Simulation summary

RPBE//rev-vdW-DF2 gives the reaction Ru(Me-amd)* + H* → Ru* + HMe-amd* on Ru(0001) (HMe-amd: N,N'-dimethylacetamidine, Me-amd: N,N'-dimethylacetamidinate) (remark: this method puts whole depositions too far uphill) an energy of reaction with all species adsorbed separately of 0.21 eV.
GGA-PBEsol predicts that the band of the Si-H stretch of SiH bonded to three Si (3 modes per cell) at the reacting site after the step PH3(g) → PH2* + H* (at two bonded surface atoms (bare Si and bare Si)) on otherwise H-covered Si(110) (1.3 nm² cell) (remark: the product may have lower forms) has an intensity-weighted average harmonic wavenumber of 2078 1/cm.
ωB97M-V//ωB97X-D3(BJ) predicts that the gas-phase dissociative electron attachment e⁻ + Zn(allyl)Me → ZnMe⁻ + allyl (remark: not checked against measurements) has a 0 K thermochemical limit for the reaction of 1.64 eV.
r2SCAN meta-GGA gives a vacancy of Ni in amorphous Ni60Nb40 (mean over sites) (remark: not checked against measurements; a learned potential made the glass; only 2 sites gave a value; sites were chosen for an easy hop of the host's atom) an E_f (vs. bulk Ni) of 1.73 eV.
RPBE//r2SCAN+rVV10 predicts that the etch step (*N)2(*NH)SiF + HCl(g) → (*N)2SiClF···*NH2 (HCl adding across the Si-N back bond (to *NH)) on (0001)-oriented β-Si3N4 capped with F and NH at respective areal densities of 6.0 and 6.0 per nm² (1.50 nm² surface cell) (remark: r2SCAN+rVV10 missed its lab check on barriers) has an E(TS) − E(adsorbed reactants) of 1.51 eV, a ΔETS vs. isolated reactants of 1.58 eV, an activation energy of the reverse reaction of 0.18 eV and a ΔE‡_overall (maximum of Ej − Ei with state j after state i) of 1.58 eV.
PBEsol at r2SCAN's lattice gives the (Sc(Hf)–C(O)) defect complex in monoclinic hafnia (C1-symmetric defect at the 3-fold O site, q = +2) a shortest C–O bond length at the defect of 1.367 Å.
r2SCAN+rVV10 gives the reaction O-H* + TiI4 → O-TiI3* + HI (first ligand exchange) on SiO2(101) (α-cristobalite, 4.9 single silanols/nm²) (1.63 nm² supercell) a vacuum-referenced highest occupied level of the unreacted slab of -8.31 eV, an energy of the slab's lowest unoccupied state relative to the vacuum level before reaction of -1.60 eV, a vacuum-aligned highest occupied eigenvalue of the slab in the final state without any gas-phase product of -7.03 eV and a vacuum-referenced LUMO level of the slab after the step and desorption of any gaseous product of -4.32 eV.
HSE06 on r2SCAN geometries predicts that an O atom (bonded to 2 Ga and 1 Zn; 2.76 Å from the defect) at an O vacancy holding one H (charge -1; as H on metal; the missing O was bonded to 2 Ga and 1 Zn; nearest metals Ga at 1.9 Å, Zn at 2.5 Å, Ga at 2.9 Å, Ga at 3.1 Å and In at 3.6 Å) in InGaZnO4 in the amorphous state (remark: such values missed their lab check; a learned potential made the glass; metals trap two of the electrons, and in HSE06 such forms are almost never as stable as charge +1; includes a lasting rearrangement of the glass) has a nuclear quadrupole coupling constant C_Q of ¹⁷O of 5.62 MHz.
r2SCAN meta-GGA predicts that cobalt diffusing by the vacancy mechanism in molybdenum monocarbide (P-6m2, #187) (substitutional on the C site, paired with V_C) (remark: not checked against measurements; activation energies built on it missed their lab check) has a diffusion barrier along [110] of 2.62 eV, an upper bound on the migration barrier within the (001) plane of 2.66 eV, an Em (3D), upper bound of 3.93 eV and an energy of the highest solute–vacancy exchange transition state above the lowest-energy solute–vacancy pair of 2.62 eV.
ωB97M-V/SMD//B3LYP-D4 predicts that the aqueous cleavage of the B-O bond of B(OH)2-OPO(OH)2 (a cluster model of borophosphosilicate glass) by HF2⁻ (3 further explicit waters, etchant at 1 mol/L, associative path) (remark: this method missed its lab check; the change with temperature is unreliable) has a Gibbs energy of activation at 80 °C taken as the largest increase from the reactants or any preceding minimum of 34.5 kJ mol⁻¹ and a log10 k (Eyring, per bond, k in s⁻¹, 80 °C, 1 M etchant) of 7.8.
PBEsol + Landauer transport gives Ru solute at the fcc Cu Σ3 (111)[1-10] STGB (coherent twin) (on Cu sites, solute coverage 3.01 atoms/nm²) (remark: the same calculation in r2SCAN missed its lab check on pure metals' clean boundaries; the solute hardly binds there; the solute's site lies off the boundary plane; may not be converged) an impurity-induced excess boundary resistance (resistance × area) of 0.431 fΩ m², a RA product of 0.458 fΩ m², an electron reflection coefficient R (mean) of 33.8 % and a G/A (Landauer) of 0.7378 ×10¹⁵ S/m².
r2SCAN+rVV10 gives Mo(CO)6 on hydroxylated rutile SnO2(110) (4.7 terminal OH, 4.7 bridging OH per nm²) (associative (non-dissociative) adsorption at 0.78 nm⁻²) (remark: not checked against measurements; depends on the slab's thickness) an adsorption energy, negative when adsorption is favourable of -0.45 eV.
HSE06 hybrid DFT predicts that the (H(i)–Mg(Si)) defect complex in 4H-silicon carbide (P63mc, #186) (4H polytype, charge 0, spin 1/2, on the quasi-cubic site of Si, about C1 symmetry, nucleus: Si with 4 C at 1.85 to 1.89 Å, 1.85 Å from the atom with the most spin, the higher in isotropic coupling's size of 2 such) (remark: the isotropic part lacks core polarization) has a ²⁹Si isotropic hf coupling (Axx + Ayy + Azz)/3 of 31.2 MHz and an anisotropic part b of the silicon-29 hyperfine interaction (where A∥ = a + 2b) of -1.38 MHz.
optB88-vdW//rev-vdW-DF2 gives AlHBr* → AlBr* + H* on Al/Sc-terminated Al3Sc(111) (remark: the same calculation in rev-vdW-DF2 missed its lab check) an activation barrier relative to the adsorbed reactant of 0.44 eV.
B2GP-PLYP-D3(BJ)//ωB97X-D3(BJ) gives the gas-phase dissociative ionization e⁻ + nHexNH2 → NH2CH2CH2CH2CH2⁺ (rearranged) + C2H5 + 2 e⁻ (parent molecule: hexylamine) (remark: this method's mean absolute error is over its lab check's limit) a 0 K thermochemical limit for the reaction of 8.74 eV.
TASK on r2SCAN geometries gives antimony-doped SiGe (F-43m) with a dopant concentration of 2.2×10²⁰ atoms/cm³ (0.926% of the silicon replaced) (ordered alloy, periodic dopants in charge state q = 0, undoped lattice parameters from r2SCAN, w/o SOC) (remark: not checked against measurements) an energy shift of the top of the valence band on doping, with the cores of the host atoms lined up of -0.013 eV, a spectral weight PKm(k) of the valence band edge state of 100 %, a VBM weight on Sb of 0.7 %, a ΔEC on doping (host-core aligned) of -0.028 eV, a CBM spectral weight of 99 % and a Sb character at the bottom of the conduction band of 1.8 %.
ωB97M-V/SMD//B3LYP-D4 gives hydrolysis of the In–Sb bond in the InSb cluster model In(OH)2(H2O)-SbH2 by H2O in aqueous solution (model with 3 extra explicit waters, bond hydrolysis in pure water) (remark: this method missed its lab check; includes the metal's uptake of water; the metal may hold too few waters) an Eel(reactant complex) − Eel(separated reactants) of -66.4 kJ mol⁻¹, an electronic energy of the first transition state relative to the separated reactants (2 H transfers) of 83.9 kJ/mol, an electronic energy of the intermediate relative to the separated reactants (with the bond whole and no new group other than water on the metal) of 20.2 kJ/mol and an electronic energy of the post-reaction complex with respect to the separated reactants of 19.2 kJ mol⁻¹.
dielectric-dependent range-separated hybrid r2SCAN gives substitutional CH3 on the S site in a freestanding 2H-MoS2 monolayer a highest accessible stable charge state q of 1 e and a lowest stable charge state of -1 e.
B3LYP-D4/C-PCM with no outer waters predicts that [RuO3(OH)(H2O)]⁻(aq) (trigonal bipyramidal, triplet) has a highest harmonic vibrational frequency of 3794 1/cm.
rev-vdW-DF2 predicts that HCOO on Cl-precovered Mo(110) (5.3 Cl/nm²) (surface cell area 1.12 nm²) (remark: the layer rearranges into a higher form than its reference, and a lower one may exist) has a net Bader charge of the adsorbate of -0.68 e, an adsorption-induced work function change of -0.21 eV and a maximum harmonic vibrational wavenumber of the adsorbate of 2984 1/cm.
HSE06 hybrid DFT gives an O vacancy in amorphous Ga-Zn oxide (Ga:Zn = 1:1) (mean over 4 sites with 2 Ga + 2 Zn around the O site, Fermi level at the conduction band minimum, against ½O2) (remark: a learned potential made the glass; not checked against measurements) an E_f (q = +2) of 4.71 eV.
r2SCAN + a Boltzmann size-effect model gives YNi4Si (Cmmm, #65) (top surface (010), transport within that plane at right angles to [001], monocrystalline, completely diffuse boundary scattering, cell chosen with a < b) (remark: not checked against measurements; its bulk resistivity comes from a calculation that missed its lab check) a resistivity at 295 K for a film thickness of 5 nm of 37.6 μΩ·cm, a resistivity at 295 K for a film thickness of 10 nm of 28.7 μΩ·cm and a resistivity at 295 K for a film thickness of 20 nm of 23.9 μΩ·cm.
DD-PBE0 gives an O vacancy holding two H in amorphous In-Zn oxide (In:Zn = 1:3) (remark: a learned potential made the glass; not checked against measurements) a standard deviation of the minimum single-jump activation energy across sites (H hopping among metals, charge 0) of 0.27 eV.
LAK on r2SCAN geometries gives an O atom (bonded to 3 Ga at 1.85 to 2.02 Å) in amorphous InGaZnO_x (In/Ga/Zn molar ratio 2/2/1) (pristine, quenched model 5) (remark: such values missed their lab check; a learned potential made the glass) a nuclear quadrupole coupling constant C_Q of ¹⁷O of 3.89 MHz.
optB88-vdW//rev-vdW-DF2 gives the reaction Al(CH3CH(CH2)CH3)(hfac)* → Al(CH3CH(CH2)CH3)* + hfac* on Al-terminated θ-CuAl2(001) (hfac: hexafluoroacetylacetonate) (remark: the same calculation in rev-vdW-DF2 missed its lab check; the barrier may be too low, as DFT didn't follow the whole path) an activation barrier relative to the adsorbed reactant of 1.37 eV.
r2SCAN+rVV10 predicts that a coherent rutile TiO2/HfO2 multilayer with periodic (100) stacking (5/1 cation-plane sequence, zero-stress P2 structure, undistorted rutile reference frame) (remark: not checked against measurements; the rutile cell can't hold a distortion that may lower it; functionals disagree on whether it's polar; the cell is polar, so this may be a frozen ferroelectric's response; undoped rutile TiO2 comes out much too soft) has an ionic dipole moment per unit volume from formal charges of 9.7 μC cm⁻².
PBEsol (partly with r2SCAN force constants) + T-matrix and Boltzmann transport gives the P(Be) defect in wurtzite beryllia (P63mc, #186) (defects of charge +3 at 1 × 10²⁰ cm⁻³, no scattering by free electrons or holes) (remark: the same calculation in r2SCAN missed its lab check on dopants that give free carriers; the defect's scattering is probably a little low; from a small supercell, whose images affect the defect strongly; the force constants are rough) an average inverse relaxation time for phonon-defect scattering at 3 THz of 1.2 ns⁻¹, an average inverse relaxation time for phonon-defect scattering at 4 THz of 4.8 ns⁻¹, an average inverse relaxation time for phonon-defect scattering at 6 THz of 52 ns⁻¹, an average inverse relaxation time for phonon-defect scattering at 8 THz of 220 ns⁻¹, an average inverse relaxation time for phonon-defect scattering at 12 THz of 190 ns⁻¹ and an average inverse relaxation time for phonon-defect scattering at 16 THz of 180 ns⁻¹.
rev-vdW-DF2 on r2SCAN+rVV10 geometries predicts that one Bi atom on a substrate-free 1H-WSe2 single layer with an isolated Se vacancy in the upper atomic plane of Se (remark: the same calculation in r2SCAN+rVV10 missed its lab check) has a maximum binding energy over all sites, relative to the free atom (positive = bound) of 2.99 eV, an ETS − E_free atom for penetration through the sheet of 4.42 eV, an energy at the most stable site relative to an adatom on the pristine sheet of -2.66 eV and a saddle-point energy for permeation through the sheet, relative to an adatom on the pristine sheet of 4.75 eV.
r2SCAN+rVV10 predicts that polar o-ZrO2 with 6.25% of the cations replaced by Al and 1.56% of the O sites left vacant as compensation ((111)-oriented film at +2% biaxial strain, single Zr30Al2O63 special quasirandom structure) (remark: not checked against measurements; the polar phase is strongly distorted) has a lattice constant a of 5.304 Å, a unit-cell dimension along the b axis of 5.076 Å and a cell length c of 5.087 Å.
HSE06 ΔSCF gives a Si atom (bonded to 3 O at 1.64 to 1.65 Å and 1 Si at 2.42 Å; 1.4 Å from the defect's centre; 5.1 Å into the amorphous SiO2 from the interface at the Ga face (0001) of GaN) at an O vacancy (charge 0; 4.4 Å into the amorphous SiO2 from the interface at the Ga face (0001) of GaN) in a stack of SiO2 on the polar faces of GaN (remark: atoms' shifts narrowly missed their lab check; one small model of the interface; the frozen core made Si's shifts 12% too large in test molecules) a change in the same atom's Si 2p binding energy on introducing the defect of -0.67 eV.
rev-vdW-DF2 predicts that Zr5Al3 (I4/mcm) has a harmonic formation enthalpy at 298 K of -0.374 eV/atom.
scalar-relativistic LDA gives the H + Ga system (two neutral atoms in free space) (lowest electronic state obtained, classical binary collision, repulsive part of the potential only, energy in the centre-of-mass frame) (remark: not checked against measurements) a diffusion cross-section Q⁽¹⁾ at E = 100 eV of 0.803 Å², a diffusion cross-section Q⁽¹⁾ at E = 300 eV of 0.359 Å², a diffusion cross-section Q⁽¹⁾ at E = 1000 eV of 0.130 Å² and a diffusion cross-section Q⁽¹⁾ at E = 3000 eV of 0.0403 Å².